## sarcopside-type Ni3P2O8
r2SCAN results
maximum site-projected spin moment: 1.720 μ_B

## Li2V4O11 (lithium vanadium oxide) [#12]
PBE+U results
maximum site-projected spin moment: 0.000 μ_B